Calculated properties

* SiF2I2 adsorbed on Si-terminated NbSi2(10-12): r²SCAN+rVV10//rev-vdW-DF2 (remark: the same calculation in rev-vdW-DF2 missed its lab check on binding energies) ΔG of adsorption at 200 °C and a pressure of 10 Pa, harmonic adsorbate model 0.77 eV, ΔG of adsorption at 300 °C and a pressure of 10 Pa, harmonic adsorbate model 1.03 eV, ΔG of adsorption at 400 °C and a pressure of 10 Pa, harmonic adsorbate model 1.28 eV
* SiCl2 adsorbed on Ru(0001): rev-vdW-DF2 (remark: this method missed its lab check on binding energies) ΔG of adsorption at 200 °C and a pressure of 10 Pa, harmonic adsorbate model -2.05 eV, ΔG of adsorption at 300 °C and a pressure of 10 Pa, harmonic adsorbate model -1.80 eV, ΔG of adsorption at 400 °C and a pressure of 10 Pa, harmonic adsorbate model -1.54 eV
* Al(CH3)F2_ads on rhodium (211): RPBE//rev-vdW-DF2 (remark: the same calculation in rev-vdW-DF2 missed its lab check on binding energies; some starts fell apart, so it may be short-lived) ΔG of adsorption at 200 °C and a pressure of 10 Pa, harmonic adsorbate model 0.24 eV, ΔG of adsorption at 300 °C and a pressure of 10 Pa, harmonic adsorbate model 0.49 eV, ΔG of adsorption at 400 °C and a pressure of 10 Pa, harmonic adsorbate model 0.75 eV
* AlH2(EtCp) adsorbed on Al-terminated RuAl(100): RPBE//rev-vdW-DF2 (remark: the same calculation in rev-vdW-DF2 missed its lab check on binding energies) ΔG of adsorption at 200 °C and a pressure of 10 Pa, harmonic adsorbate model -0.02 eV, ΔG of adsorption at 300 °C and a pressure of 10 Pa, harmonic adsorbate model 0.28 eV, ΔG of adsorption at 400 °C and a pressure of 10 Pa, harmonic adsorbate model 0.58 eV